{"compound": "Ga-doped polar orthorhombic Hf0.5Zr0.5O2 (Pca2₁) with Ga on 12.5% of cation sites and charge-compensating vacancies on 3.12% of O sites", "system": "ε_biax = -2%, (001) film, one Hf14Zr14Ga4O62 SQS, monodomain, axes: 1 long, 3 along P (P = 0 in fluorite)", "method": "LDA", "remark": "not checked against measurements", "stiffness tensor element c44 [GPa]": 70, "stiffness tensor element c55 [GPa]": 60, "stiffness tensor element c66 [GPa]": 86}
{"compound": "N/Cu(111) with 6.1 N atoms nm⁻² adsorbed on the originally clean surface", "system": "removal of one surface atom as Cu(g), cell area 0.66 nm²", "method": "RPBE//r²SCAN+rVV10", "remark": "not checked against measurements; a rebuilt layer, which a real surface needn't reach; an upper bound", "removal energy at the easiest site found, with any ligands taken from the surface [eV]": 2.33}
{"compound": "step from cyclo[CCHCHCHCH]* and O* (initial state) to cyclo[CCCHCHCH]* and OH* (final state) on the Rh(211) facet", "method": "r²SCAN+rVV10//rev-vdW-DF2", "remark": "not checked against measurements; the slab's lower magnetic state isn't used", "reaction energy at infinite separation of the adsorbed species [eV]": 0.14}
{"compound": "non-crystalline InGaZnO4", "system": "O atom (bonded to 3 In; to 3 In and 1 Ga without the defect; 1.60 Å from the defect) at an O vacancy (charge +2; the missing O was bonded to 2 In and 1 Zn; nearest metals In at 1.9 Å, In at 2.3 Å, Zn at 2.4 Å, Ga at 3.4 Å and Ga at 3.5 Å)", "method": "LAK on r²SCAN geometries", "remark": "such values missed their lab check; a learned potential made the glass; includes a lasting rearrangement of the glass", "¹⁷O quadrupolar coupling constant C_Q [MHz]": 5.17}